First-principles data

Formula, System, Method, Remark, Partial charge (Bader) on the reacting lanthanum at the transition state [e], Partial charge (Bader) on the reacting oxygen at the transition state [e], Partial charge (Bader) on the reacting carbon at the transition state [e], Partial charge (Bader) on the reacting fluorine at the transition state [e]
bare hexagonal La2O3(0001), "etch step CH2F2(g) → CH2F (on 1 La and 1 O) + F (on 3 La), with the surface's La-O formed (CH2F2 breaking its C-F bond), 1.20 nm² cell", r²SCAN+rVV10, charges from the smooth valence density, 2.13, -1.23, 0.83, -0.68